{"compound": "Ta4Mo3Ir", "space_group": "Pmmm", "method": "PET-OMAD-S (machine-learned potential)", "shear modulus (Hill average) [GPa]": 86.75, "Young's modulus (Hill average) [GPa]": 231.6, "Poisson's ratio (Hill average)": 0.335, "longitudinal speed of sound in a polycrystal [km/s]": 4.758, "transverse speed of sound in a polycrystal [km/s]": 2.370, "elastic Debye temperature [K]": 313.0}